Relaxed structures from a DFT study of AlCl adsorbed on Al/Rh-terminated RhAl(110) precovered with 5.9 Cl per nm²

They can include metastable forms and reference structures, such as a clean host or a free molecule. Learned potentials proposed many of the starting structures, and made any amorphous part.

A slab (Al33Cl7Rh32), relaxed in rev-vdW-DF2 with the first 32 atoms held:
72
Lattice="10.3569 0 0 -3.4523 9.7646 0 0 0 25" pbc="T T F"
Rh 0.863 1.221 6
Al 3.452 1.221 6
Rh 6.042 1.221 6
Al 8.631 1.221 6
Al 0 3.662 6
Rh 2.589 3.662 6
Al 5.178 3.662 6
Rh 7.768 3.662 6
Rh -0.863 6.103 6
Al 1.726 6.103 6
Rh 4.315 6.103 6
Al 6.905 6.103 6
Al -1.726 8.544 6
Rh 0.863 8.544 6
Al 3.452 8.544 6
Rh 6.042 8.544 6
Al 0 0 8.114
Rh 2.589 0 8.114
Al 5.178 0 8.114
Rh 7.768 0 8.114
Rh -0.863 2.441 8.114
Al 1.726 2.441 8.114
Rh 4.315 2.441 8.114
Al 6.905 2.441 8.114
Al -1.726 4.882 8.114
Rh 0.863 4.882 8.114
Al 3.452 4.882 8.114
Rh 6.042 4.882 8.114
Rh -2.589 7.324 8.114
Al 0 7.324 8.114
Rh 2.589 7.324 8.114
Al 5.179 7.324 8.114
Rh 0.876 1.212 10.206
Al 3.443 1.217 10.209
Rh 6.041 1.233 10.179
Al 8.638 1.227 10.219
Al -0.005 3.67 10.233
Rh 2.578 3.675 10.219
Al 5.18 3.657 10.217
Rh 7.778 3.657 10.221
Rh -0.875 6.117 10.216
Al 1.721 6.091 10.238
Rh 4.329 6.105 10.196
Al 6.899 6.098 10.23
Al -1.73 8.533 10.217
Rh 0.885 8.512 10.208
Al 3.452 8.539 10.206
Rh 6.019 8.564 10.228
Rh 2.522 0.013 12.191
Rh 4.362 2.376 12.195
Rh 9.435 2.448 12.212
Rh 0.903 4.849 12.244
Rh 5.968 4.861 12.221
Rh -2.552 7.267 12.209
Rh 4.253 9.738 12.248
Al 5.148 0.007 12.309
Rh 2.646 7.348 12.279
Al 1.721 2.431 12.481
Al 6.917 2.399 12.546
Al -1.723 4.882 12.513
Al 3.431 4.902 12.457
Al 5.217 7.299 12.455
Al 6.893 9.762 12.496
Al 0.056 7.321 12.556
Cl 3.122 2.982 14.341
Al 3.411 8.554 14.257
Cl -0.202 1.338 14.407
Cl 6.627 3.714 14.425
Cl -0.381 5.124 14.425
Cl 6.541 7.429 14.431
Cl -0.209 8.77 14.402
Cl 3.361 8.7 16.343

A slab (Al33Cl7Rh32), relaxed in rev-vdW-DF2 with the first 32 atoms held:
72
Lattice="10.3569 0 0 -3.4523 9.7646 0 0 0 25" pbc="T T F"
Rh 0.863 1.221 6
Al 3.452 1.221 6
Rh 6.042 1.221 6
Al 8.631 1.221 6
Al 0 3.662 6
Rh 2.589 3.662 6
Al 5.178 3.662 6
Rh 7.768 3.662 6
Rh -0.863 6.103 6
Al 1.726 6.103 6
Rh 4.315 6.103 6
Al 6.905 6.103 6
Al -1.726 8.544 6
Rh 0.863 8.544 6
Al 3.452 8.544 6
Rh 6.042 8.544 6
Al 0 0 8.114
Rh 2.589 0 8.114
Al 5.178 0 8.114
Rh 7.768 0 8.114
Rh -0.863 2.441 8.114
Al 1.726 2.441 8.114
Rh 4.315 2.441 8.114
Al 6.905 2.441 8.114
Al -1.726 4.882 8.114
Rh 0.863 4.882 8.114
Al 3.452 4.882 8.114
Rh 6.042 4.882 8.114
Rh -2.589 7.324 8.114
Al 0 7.324 8.114
Rh 2.589 7.324 8.114
Al 5.179 7.324 8.114
Rh 0.857 1.22 10.229
Rh 6.028 1.234 10.228
Al 8.624 1.225 10.24
Al -0.006 3.651 10.213
Rh 2.586 3.662 10.199
Al 5.172 3.66 10.239
Rh 7.756 3.654 10.203
Rh -0.875 6.118 10.201
Al 1.725 6.111 10.201
Rh 4.319 6.086 10.199
Al 6.903 6.104 10.185
Rh 0.861 8.549 10.217
Al -1.716 8.569 10.22
Al 3.439 8.556 10.215
Rh 6.036 8.556 10.188
Al 3.447 1.236 10.262
Rh 2.488 0.057 12.25
Rh 7.662 0.065 12.223
Rh 9.423 2.508 12.239
Rh 0.91 4.862 12.163
Rh 6.083 4.984 12.245
Rh 7.725 7.321 12.2
Rh 2.502 7.355 12.191
Rh 4.245 2.57 12.273
Al 5.118 7.381 12.297
Al -1.704 4.897 12.367
Al 5.13 0.008 12.484
Al 6.893 2.471 12.547
Al 3.459 4.935 12.53
Al -0.069 7.344 12.55
Al 6.864 9.734 12.52
Al 1.715 2.457 12.557
Al 6.917 6.266 14.224
Cl 0.392 2.281 14.434
Cl 5.589 2.496 14.449
Cl -0.113 5.72 14.354
Cl 3.307 6.311 14.404
Cl 0.293 9.293 14.382
Cl 5.365 9.256 14.372
Cl 6.922 6.203 16.316

A slab (Al33Cl7Rh32), relaxed in rev-vdW-DF2 with the first 32 atoms held:
72
Lattice="10.3569 0 0 -3.4523 9.7646 0 0 0 25" pbc="T T F"
Rh 0.863 1.221 6
Al 3.452 1.221 6
Rh 6.042 1.221 6
Al 8.631 1.221 6
Al 0 3.662 6
Rh 2.589 3.662 6
Al 5.178 3.662 6
Rh 7.768 3.662 6
Rh -0.863 6.103 6
Al 1.726 6.103 6
Rh 4.315 6.103 6
Al 6.905 6.103 6
Al -1.726 8.544 6
Rh 0.863 8.544 6
Al 3.452 8.544 6
Rh 6.042 8.544 6
Al 0 0 8.114
Rh 2.589 0 8.114
Al 5.178 0 8.114
Rh 7.768 0 8.114
Rh -0.863 2.441 8.114
Al 1.726 2.441 8.114
Rh 4.315 2.441 8.114
Al 6.905 2.441 8.114
Al -1.726 4.882 8.114
Rh 0.863 4.882 8.114
Al 3.452 4.882 8.114
Rh 6.042 4.882 8.114
Rh -2.589 7.324 8.114
Al 0 7.324 8.114
Rh 2.589 7.324 8.114
Al 5.179 7.324 8.114
Rh 0.874 1.225 10.194
Al 3.447 1.214 10.239
Rh 6.053 1.231 10.182
Al 8.648 1.242 10.242
Al 5.177 3.647 10.237
Al -0.005 3.661 10.214
Rh 2.59 3.655 10.2
Rh 7.761 3.661 10.236
Rh -0.864 6.101 10.205
Rh 4.315 6.112 10.208
Al -1.729 8.54 10.201
Rh 0.879 8.524 10.208
Al 3.457 8.526 10.243
Rh 6.034 8.548 10.186
Al 1.744 6.096 10.252
Al 6.882 6.114 10.258
Rh 4.351 2.353 12.235
Rh 0.897 4.81 12.22
Rh -2.597 7.396 12.213
Rh -0.901 9.716 12.206
Al 5.215 0.008 12.333
Rh -0.792 2.448 12.252
Rh 5.931 4.873 12.257
Rh 2.64 7.331 12.335
Rh 4.306 9.745 12.275
Al 10.29 0.035 12.376
Al 3.412 4.892 12.369
Al 8.544 4.939 12.351
Al 0.082 7.25 12.367
Al 1.747 2.402 12.492
Al 6.96 2.348 12.573
Al 5.255 7.323 12.638
Cl -0.63 4.307 14.234
Cl -1.069 7.916 14.257
Cl 2.973 2.426 14.428
Cl 6.442 3.659 14.398
Al 4.108 9.187 14.649
Cl 2.254 7.88 14.825
Cl 5.568 7.468 15.05
Cl 7.646 0.748 16.296

A slab (Al33Cl7Rh32), relaxed in rev-vdW-DF2 with the first 32 atoms held:
72
Lattice="10.3569 0 0 -3.4523 9.7646 0 0 0 25" pbc="T T F"
Rh 0.863 1.221 6
Al 3.452 1.221 6
Rh 6.042 1.221 6
Al 8.631 1.221 6
Al 0 3.662 6
Rh 2.589 3.662 6
Al 5.178 3.662 6
Rh 7.768 3.662 6
Rh -0.863 6.103 6
Al 1.726 6.103 6
Rh 4.315 6.103 6
Al 6.905 6.103 6
Al -1.726 8.544 6
Rh 0.863 8.544 6
Al 3.452 8.544 6
Rh 6.042 8.544 6
Al 0 0 8.114
Rh 2.589 0 8.114
Al 5.178 0 8.114
Rh 7.768 0 8.114
Rh -0.863 2.441 8.114
Al 1.726 2.441 8.114
Rh 4.315 2.441 8.114
Al 6.905 2.441 8.114
Al -1.726 4.882 8.114
Rh 0.863 4.882 8.114
Al 3.452 4.882 8.114
Rh 6.042 4.882 8.114
Rh -2.589 7.324 8.114
Al 0 7.324 8.114
Rh 2.589 7.324 8.114
Al 5.179 7.324 8.114
Rh 0.854 1.229 10.205
Al 3.454 1.231 10.223
Rh 6.061 1.214 10.176
Al 8.644 1.228 10.232
Al -0.005 3.674 10.229
Rh 2.596 3.653 10.203
Al 5.192 3.66 10.205
Rh 7.764 3.663 10.225
Rh -0.866 6.105 10.219
Al 1.734 6.101 10.226
Rh 4.308 6.106 10.219
Al -1.728 8.549 10.233
Rh 0.844 8.536 10.194
Al 3.443 8.526 10.232
Rh 6.039 8.532 10.192
Al 6.899 6.111 10.265
Rh 2.658 0.012 12.222
Rh -0.798 2.433 12.244
Rh 4.328 2.486 12.191
Rh 0.857 4.94 12.2
Rh 5.983 4.871 12.23
Al 5.181 0.017 12.334
Rh -2.618 7.423 12.263
Rh 2.582 7.388 12.29
Rh 4.289 9.715 12.26
Al 10.292 0.024 12.395
Al 6.971 2.342 12.442
Al 3.463 4.886 12.42
Al 8.587 4.92 12.433
Al 1.727 2.458 12.456
Al 0.015 7.343 12.505
Al 5.231 7.291 12.58
Cl 5.801 3.182 14.265
Cl 2.137 1.306 14.398
Cl -1.239 3.773 14.362
Cl 2.314 5.271 14.371
Cl -1.275 7.309 14.42
Al 3.583 8.773 14.388
Cl 5.126 7.371 15.171
Cl 2.246 9.417 15.899

A slab (Al33Cl7Rh32), relaxed in rev-vdW-DF2 with the first 32 atoms held:
72
Lattice="10.3569 0 0 -3.4523 9.7646 0 0 0 25" pbc="T T F"
Rh 0.863 1.221 6
Al 3.452 1.221 6
Rh 6.042 1.221 6
Al 8.631 1.221 6
Al 0 3.662 6
Rh 2.589 3.662 6
Al 5.178 3.662 6
Rh 7.768 3.662 6
Rh -0.863 6.103 6
Al 1.726 6.103 6
Rh 4.315 6.103 6
Al 6.905 6.103 6
Al -1.726 8.544 6
Rh 0.863 8.544 6
Al 3.452 8.544 6
Rh 6.042 8.544 6
Al 0 0 8.114
Rh 2.589 0 8.114
Al 5.178 0 8.114
Rh 7.768 0 8.114
Rh -0.863 2.441 8.114
Al 1.726 2.441 8.114
Rh 4.315 2.441 8.114
Al 6.905 2.441 8.114
Al -1.726 4.882 8.114
Rh 0.863 4.882 8.114
Al 3.452 4.882 8.114
Rh 6.042 4.882 8.114
Rh -2.589 7.324 8.114
Al 0 7.324 8.114
Rh 2.589 7.324 8.114
Al 5.179 7.324 8.114
Rh 0.86 1.222 10.224
Al 3.445 1.233 10.225
Rh 6.048 1.212 10.2
Al 8.645 1.218 10.205
Rh 2.584 3.667 10.217
Al 5.186 3.66 10.228
Rh 7.759 3.667 10.222
Rh -0.867 6.093 10.191
Al 1.725 6.11 10.232
Rh 4.303 6.092 10.2
Al 6.892 6.078 10.241
Rh 6.061 8.537 10.176
Al -1.712 8.552 10.23
Rh 0.856 8.554 10.205
Al 3.455 8.556 10.224
Al -0.006 3.671 10.263
Rh 7.782 0.047 12.195
Rh 9.437 2.434 12.229
Rh 4.308 2.487 12.193
Rh 2.658 7.34 12.222
Rh -0.798 9.758 12.242
Rh 6.013 4.934 12.326
Rh 0.834 4.985 12.261
Al 5.184 7.34 12.335
Rh 7.742 7.275 12.258
Al 6.918 2.437 12.402
Al 1.679 2.479 12.427
Al -0.063 7.349 12.391
Al -3.386 9.667 12.437
Al 5.179 0.018 12.456
Al 3.454 4.903 12.495
Al -1.671 4.855 12.57
Cl 9.27 0.747 14.266
Cl 5.807 3.022 14.34
Cl 2.243 1.354 14.36
Cl 2.181 4.871 14.418
Al 7.07 6.369 14.396
Cl 2.151 8.648 14.404
Cl -1.743 4.966 15.171
Cl 5.743 7.004 15.918

A slab (Al32Cl6Rh32), relaxed in rev-vdW-DF2 with the first 32 atoms held:
70
Lattice="10.3569 0 0 -3.4523 9.7646 0 0 0 25" pbc="T T F"
Rh 0.863 1.221 6
Al 3.452 1.221 6
Rh 6.042 1.221 6
Al 8.631 1.221 6
Al 0 3.662 6
Rh 2.589 3.662 6
Al 5.178 3.662 6
Rh 7.768 3.662 6
Rh -0.863 6.103 6
Al 1.726 6.103 6
Rh 4.315 6.103 6
Al 6.905 6.103 6
Al -1.726 8.544 6
Rh 0.863 8.544 6
Al 3.452 8.544 6
Rh 6.042 8.544 6
Al 0 0 8.114
Rh 2.589 0 8.114
Al 5.178 0 8.114
Rh 7.768 0 8.114
Rh -0.863 2.441 8.114
Al 1.726 2.441 8.114
Rh 4.315 2.441 8.114
Al 6.905 2.441 8.114
Al -1.726 4.882 8.114
Rh 0.863 4.882 8.114
Al 3.452 4.882 8.114
Rh 6.042 4.882 8.114
Rh -2.589 7.324 8.114
Al 0 7.324 8.114
Rh 2.589 7.324 8.114
Al 5.179 7.324 8.114
Rh 0.858 1.223 10.225
Al 3.454 1.227 10.244
Rh 6.039 1.221 10.226
Al 8.63 1.228 10.248
Al -0.005 3.663 10.2
Rh 2.585 3.659 10.19
Al 5.174 3.665 10.211
Rh 7.755 3.658 10.19
Rh -0.882 6.116 10.19
Al 1.716 6.109 10.215
Rh 4.298 6.106 10.191
Al 6.891 6.109 10.22
Al -1.734 8.561 10.242
Rh 0.861 8.557 10.213
Rh 6.036 8.562 10.204
Al 3.438 8.558 10.252
Rh 4.257 2.543 12.215
Rh 9.43 2.563 12.222
Rh 0.799 4.908 12.159
Rh 5.963 4.92 12.202
Rh 2.473 7.353 12.237
Rh 7.653 7.388 12.219
Rh 2.521 0.076 12.255
Rh 7.699 0.077 12.266
Al 5.125 7.343 12.336
Al 3.401 4.921 12.448
Al 8.57 4.941 12.383
Al -0.065 7.335 12.39
Al 5.17 0.002 12.524
Al 10.339 0.027 12.521
Al 1.74 2.453 12.455
Al 6.92 2.452 12.456
Cl 0.582 3.096 14.329
Cl 5.87 3.281 14.324
Cl -1.553 6.466 14.299
Cl 3.134 6.154 14.394
Cl 5.573 9.638 14.43
Cl 0.412 9.739 14.431
